Computed values

Formula & Space group & Method & Remark & Formation energy [eV/atom] \\
\hline
CmPd$_{2}$ & Fd$\bar{3}$m, cubic & DFT (PBEsol) & not the ground state & -0.8 \\